Relaxed structures from a DFT study of the gas-phase protolysis MoH2Cp2 + H2O2 → MoH(OOH)Cp2 + H2

They can include metastable forms and fragments. Learned potentials proposed many of the starting structures.

A free molecule (10 C, 12 H, 1 Mo and 2 O atoms, singlet), relaxed in ωB97X-D3(BJ):
25
pbc="F F F"
Mo -0.249 -0.091 -0.027
C 0.105 -1.15 2.057
H 0.222 -2.232 2.081
C 1.148 -0.233 1.807
H 2.206 -0.473 1.725
C 0.544 1.07 1.722
H 1.083 2.007 1.611
C -0.868 0.935 1.88
H -1.604 1.736 1.91
C -1.13 -0.461 2.079
H -2.107 -0.913 2.235
C -1.02 0.472 -2.133
H -1.983 0.14 -2.513
C -0.782 1.651 -1.351
H -1.523 2.399 -1.077
C 0.619 1.69 -1.08
H 1.142 2.486 -0.558
C 1.24 0.536 -1.677
H 2.294 0.271 -1.652
C 0.22 -0.177 -2.342
H 0.347 -1.149 -2.814
H -1.857 -0.488 -0.157
O -0.221 -2.058 -0.462
O 1.159 -2.517 -0.526
H 1.015 -3.451 -0.738

The reactants' complex (10 C, 14 H, 1 Mo and 2 O atoms, singlet), relaxed in ωB97X-D3(BJ):
27
pbc="F F F"
Mo -0.239 0.005 -0.465
C -1.099 -2.039 0.202
H -1.819 -2.15 1.011
C 0.319 -2.037 0.349
H 0.87 -2.205 1.273
C 0.871 -1.86 -0.963
H 1.931 -1.859 -1.207
C -0.205 -1.743 -1.905
H -0.119 -1.635 -2.984
C -1.418 -1.86 -1.17
H -2.422 -1.815 -1.587
C 1.697 1.041 -0.845
H 2.598 0.501 -1.128
C 1.305 1.364 0.496
H 1.839 1.128 1.414
C 0.105 2.125 0.405
H -0.45 2.518 1.254
C -0.245 2.264 -0.965
H -1.116 2.792 -1.346
C 0.732 1.591 -1.753
H 0.762 1.553 -2.84
H -1.715 0.457 -1.102
H -1.276 0.246 0.834
O -0.028 1.059 3.61
H -0.843 0.989 4.128
O 0.11 -0.274 3.114
H -0.146 -0.156 2.169
